When the reaction Zn(OCH3)* + F* + Si(CH3)3(OCH3)(g) → Zn(OCH3)2* + SiF(CH3)3(g) at a top Zn atom (originally bonded to 4 F and 1 O) on fluorinated w-ZnO(10-10) (11.9 F/nm²) (1.34 nm² slab cell) is calculated with rev-vdW-DF2//r2SCAN+rVV10 (remark: not checked against measurements; the surface is metastable, as it has a lower form), the energy of reaction for ligand uptake is -0.41 eV.
We ran rev-vdW-DF2//r2SCAN+rVV10 on the reaction Al(acac)2* + F* + Hacac(g) → Al(acac)3* + HF(g) at a top Al atom (originally bonded to 4 F and 2 O) on glassy AlOF (1.39 nm² supercell with the surface rebuilt) (remark: not checked against measurements; a state may be metastable; crowded by its periodic images; one site of one small amorphous model) and found that its energy of reaction for ligand uptake is 1.49 eV.
When the reaction In(C2H5)2* + F* + Zn(C2H5)2(g) → In(C2H5)3* + ZnF(C2H5)(g) at a top In atom (originally bonded to 6 F) on (01-12) surface of InF3 (1.17 nm² slab cell) is calculated with HSE06-D3(BJ)//r2SCAN+rVV10 (remark: not checked against measurements; a ligand is more a radical than an anion; a state may be metastable; electrons also move or pair; its electronic state is in doubt), the energy of reaction for ligand uptake is 2.29 eV.
When the reaction Sc* + Hhfac(g) → Sc(hfac)* + H* (on O) at a top Sc atom (originally bonded to 5 O) on adsorbate-free Sc2O3(111) (bixbyite) (1.67 nm² slab cell) is calculated with RPBE//r2SCAN+rVV10 (remark: not checked against measurements; a state may be metastable), the energy of reaction for ligand uptake is -0.81 eV.
We ran ωB97M-V//r2SCAN+rVV10 on the reaction Sc* + pyridine(g) → Sc(py)* (py = pyridine) at a top Sc atom (originally bonded to 5 F) on ScF3(100) (5-fold-coordinated site) (1.62 nm² slab cell) (remark: not checked against measurements) and found that its energy of reaction for ligand uptake is -1.85 eV.
We ran HSE06-D3(BJ)//r2SCAN+rVV10 on the reaction Si* + F* + Hhfac(g) → Si(hfac)* + HF(g) at a top Si atom (originally bonded to 3 O and 1 F) on amorphous SiO2 with 4.1 F per nm² (1.45 nm² cell) (remark: not checked against measurements; one patch of a glass that a learned potential made) and found that its energy of reaction for ligand uptake is 0.72 eV.
We ran HSE06-D3(BJ)//r2SCAN+rVV10 on the reaction AlBr2* + F* + HBr(g) → AlBr3* + HF(g) at a top Al atom (originally bonded to 2 O and 2 F) on amorphous Al2O3 with 7.2 F/nm² (1.11 nm² slab cell) (remark: not checked against measurements; a state may be metastable; one patch of a glass that a learned potential made; the surface is metastable, as it has a lower form) and found that its energy of reaction for ligand uptake is 1.29 eV.
When the reaction NiCl2(NMe3)* + NMe3(g) → NiCl2(NMe3)2* at a top Ni atom (originally bonded to 5 O) on NiO(100) at zero adsorbate coverage (1.38 nm² slab cell) is calculated with rev-vdW-DF2//r2SCAN+rVV10 (remark: not checked against measurements), the energy of reaction for ligand uptake is -0.29 eV.
We ran RPBE//r2SCAN+rVV10 on the reaction HfH2* + F* + H2(g) → HfH3* + HF(g) at a top Hf atom (originally bonded to 6 F) on amorphous HfF4 (1.39 nm² cell) (remark: not checked against measurements; includes a rearrangement of the surface; one site of one small amorphous model) and found that its energy of reaction for ligand uptake is 1.44 eV.
When the reaction Mg(CH3)* + F* + Al(CH3)3(g) → Mg(CH3)2* + AlF(CH3)2(g) at a top Mg atom (originally bonded to 5 F) on MgF2(110) (1.58 nm² cell) is calculated with rev-vdW-DF2//r2SCAN+rVV10 (remark: not checked against measurements; a state may be metastable), the energy of reaction for ligand uptake is 1.46 eV.
We ran r2SCAN+rVV10 on the reaction Ir* + HCOOH(g) → Ir(HCOO)* + 0.5 H2(g) at the added Ir atom (originally bonded to 3 Ir) on Ir(111) with an adatom (1.59 nm² slab cell) (remark: not checked against measurements) and found that its energy of reaction for ligand uptake is -1.71 eV.
When the reaction Ni(py)* + pyridine(g) → Ni(py)2* (py = pyridine) at a top Ni atom (originally bonded to 5 Cl) on NiCl2(10-14) (1.44 nm² cell) is calculated with HSE06-D3(BJ)//r2SCAN+rVV10 (remark: not checked against measurements), the energy of reaction for ligand uptake is -0.04 eV.
We ran rev-vdW-DF2//r2SCAN+rVV10 on the reaction Mg* + N2H4(g) → Mg(N2H4)* at a top Mg atom (originally bonded to 5 Cl) on MgCl2(10-14) (1.56 nm² cell) (remark: not checked against measurements) and found that its energy of reaction for ligand uptake is -1.08 eV.
When the reaction InCl3* + THF(g) → InCl3(THF)* at a top In atom (originally bonded to 5 O) on adsorbate-free In2O3(111) (bixbyite) (1.78 nm² slab cell) is calculated with rev-vdW-DF2//r2SCAN+rVV10 (remark: not checked against measurements; a state may be metastable; the last uptake includes an O atom's return to its site), the energy of reaction for ligand uptake is -0.84 eV.
When the reaction ZrCl2* + F* + SiCl4(g) → ZrCl3* + SiFCl3(g) at a top Zr atom (originally bonded to 6 F) on β-phase ZrF4(100) (1.54 nm² slab cell) is calculated with rev-vdW-DF2//r2SCAN+rVV10 (remark: not checked against measurements; a state may be metastable), the energy of reaction for ligand uptake is 0.11 eV.
We ran ωB97M-V//r2SCAN+rVV10 on the reaction Al* + F* + H(Me2amd)(g) → Al(Me2amd)* + HF(g) (Me2amd = N,N'-dimethylacetamidinate) at a top Al atom (originally bonded to 5 F) on five-coordinate site of α-AlF3(01-12) (1.92 nm² slab cell) (remark: not checked against measurements) and found that its energy of reaction for ligand uptake is -1.04 eV.
When the reaction Ga* + F* + Sn(acac)2(g) → Ga(acac)* + SnF(acac)(g) at the added Ga atom (originally bonded to 6 F) on GaF3(01-12) with one added GaF3 unit (2.01 nm² slab cell) is calculated with RPBE//r2SCAN+rVV10 (remark: not checked against measurements), the energy of reaction for ligand uptake is -0.10 eV.
When the reaction Zr* + F* + H(Me2amd)(g) → Zr(Me2amd)* + HF(g) (Me2amd = N,N'-dimethylacetamidinate) at a top Zr atom (originally bonded to 6 F) on β-phase ZrF4(-111) (1.80 nm² slab cell) is calculated with ωB97M-V//r2SCAN+rVV10 (remark: not checked against measurements), the energy of reaction for ligand uptake is -0.21 eV.
When the reaction Y* + Htfac(g) → Y(tfac)* + H* (on O) (tfac = trifluoroacetylacetonate) at a top Y atom (originally bonded to 5 O) on adsorbate-free Y2O3(111) (bixbyite) (1.94 nm² slab cell) is calculated with RPBE//r2SCAN+rVV10 (remark: not checked against measurements; a state may be metastable), the energy of reaction for ligand uptake is -1.52 eV.
We ran HSE06-D3(BJ)//r2SCAN+rVV10 on the reaction Sn* + F* + H2(g) → SnH* + HF(g) at a top Sn atom (originally bonded to 5 O and 1 F) on rutile SnO2(110) fluorinated to a coverage of 9.3 F atoms/nm² (1.29 nm² slab cell) (remark: not checked against measurements; a state may be metastable; sensitive to the slab's thickness) and found that its energy of reaction for ligand uptake is 0.23 eV.
When the reaction Y* + F* + C2H6(g) → Y(C2H5)* + HF(g) at a top Y atom (originally bonded to 8 F) on (010) surface of YF3 (1.66 nm² slab cell) is calculated with ωB97M-V//r2SCAN+rVV10 (remark: not checked against measurements), the energy of reaction for ligand uptake is 2.88 eV.
When the reaction Hf(acac)* + Cl* + Hacac(g) → Hf(acac)2* + HCl(g) at a top Hf atom (originally bonded to 4 O and 3 Cl) on chlorinated monoclinic HfO2(-111), with 9.2 Cl per nm² (1.31 nm² cell) is calculated with ωB97M-V//r2SCAN+rVV10 (remark: not checked against measurements; includes the strain of a crowded layer; may include a rearrangement of the surface), the energy of reaction for ligand uptake is -0.66 eV.
We ran RPBE//r2SCAN+rVV10 on the reaction Li* + NH3(g) → Li(NH3)* at a top Li atom (originally bonded to 5 F) on (100) surface of LiF (1.18 nm² slab cell) (remark: not checked against measurements) and found that its energy of reaction for ligand uptake is -0.09 eV.
We ran rev-vdW-DF2//r2SCAN+rVV10 on the reaction Co(CO)2* + CO(g) → Co(CO)3* at the added Co atom (originally bonded to 3 Co) on Co(0001) with an adatom (1.31 nm² slab cell) (remark: not checked against measurements; a state may be metastable) and found that its energy of reaction for ligand uptake is -1.48 eV.